{"compound": "Mn₈C₃N", "space_group": "C2/m, no. 12", "method": "PBEsol", "ΔE_mix vs. Pnnm Mn₂N and Pnnm Mn₂C [meV atom⁻¹]": -7.074, "VRH Poisson's ratio": 0.262, "vL (polycrystal) [km s⁻¹]": 6.994, "aggregate shear-wave velocity VS [km s⁻¹]": 3.973, "Debye temperature derived from elastic moduli [K]": 624.7}